Computed values

Crystal & Space group & Method & Remark & ΔHf [eV/atom] \\
\hline
BaCa₃Sn₄Zn₄ & C2/m & PET-OMat-S (machine-learned potential) & - & -0.49 \\
RuTa₅ & C2/m & DFT-PBEsol & - & -0.20 \\
CuFe₅Ni₆ & Cmmm & DFT-PBEsol & - & -0.03 \\
Hf₂RuZn & P4/mmm & r2SCAN+SOC & - & -0.52 \\
B₃FeMn & Cmcm & MACE-MPA-0 (machine-learned potential) & - & -0.36 \\
Mg₂S₅TeZn₄ & Cm & OFR2 & doubtful: it includes the strain energy of another functional's geometry & -0.98 \\
Na4InRh3Se8 & R-3m & DFT-PBEsol & - & -0.70 \\
Al₃Au₂Hf₂RhZr & Amm2 & DFT (LDA) & doubtful: it includes the strain energy of another functional's geometry & -0.76 \\
AgBr3 & R-3m & DFT (LDA) & doubtful: it includes the strain energy of another functional's geometry & -0.42 \\
As₃BiS₆ & P2₁/m & PET-OMAD-S+D3(BJ) (machine-learned potential) & - & -0.31 \\
Ga₂RhSr₆ & P-62m & BEEF-vdW & doubtful: it includes the strain energy of another functional's geometry & -0.27 \\
PtTeSe4 & C2/m & DFT (LDA) & doubtful: it includes the strain energy of another functional's geometry & -0.11 \\
CdPb₃SSe₃ & Cm & SevenNet-0 (machine-learned potential) & - & -0.54 \\
Hf3Zr3P2As2 & Cm & DFT-HSE06 & - & -1.03 \\
Hf₂ScZr₄ & R-3m & MS1 & doubtful: it includes the strain energy of another functional's geometry & 0.01 \\
Co₂CuNb₂ & P4/mbm & DFT-HSE06 & - & 0.19 \\
C₃FeLa₃ & Cmcm & PET-OMat-S (machine-learned potential) & - & -0.14 \\
ordered CoGa₀.₈Al₀.₂ & P4/mmm & MACE-MPA-0 (machine-learned potential) & - & -0.36 \\
Cd₂HgS₃ & Cmc2₁ & r2SCAN+D3(BJ)-ATM+SOC & - & -0.66 \\
LaYGa2O6 & R32 & SCAN+rVV10 & - & -3.06 \\
Ga₂In₂S₃Se & Cm & r2SCAN+D3(BJ) & - & -0.73 \\
RbAlS2 & C2/c & PET-MAD-S 1.6+D3(BJ) (machine-learned potential) & - & -1.59 \\
As₃Sc₄Se & Pm-3m & DFT (LDA) & - & -1.57 \\
Ni3Ga2Al & P-3m1 & r2SCAN+rVV10 & - & -0.48 \\
Cd₄MgSe₂Te₃ & R3m & DFT (LDA) & - & -0.47 \\
NbScSi & P4/nmm & DFT-HSE06 & doubtful: it includes the strain energy of another functional's geometry & -0.74 \\
MnPt3Cu & Cmcm & SevenNet-l3i5 (machine-learned potential) & not the ground state & -0.25 \\
Fe₂HfMg₄Rh₈Zr & I4/mmm & DFT-PBEsol & - & -0.53 \\
Bi₂Ti & I4/mcm & optB86b-vdW & doubtful: it includes the strain energy of another functional's geometry & -0.19 \\
GeTe₂Y₃ & Immm & PET-OMat-S (machine-learned potential) & - & -1.30 \\
Rb2PdSSe & Imm2 & PET-OMAD-S (machine-learned potential) & - & -0.90 \\
AsO₆PSc₂ & R3m & WC & - & -2.48 \\